First-principles data

Formula & Symmetry & Theory & Energy relative to the R3m structure [meV/atom] \\
\hline
4H-SiC & P6$_3$mc & DFT-PBE & -0.06 \\
zinc-blende ZnS & F-43m & MACE-MPA-0 (machine-learned potential) & -3.02 \\